First-principles data

Within r²SCAN, TiTaO4 (Cmmm) is found to have an enthalpy of formation of -3.15 eV atom⁻¹. Within r²SCAN, Cd3Zn5Br16 (C2) is found to have an enthalpy of formation of -1.03 eV atom⁻¹.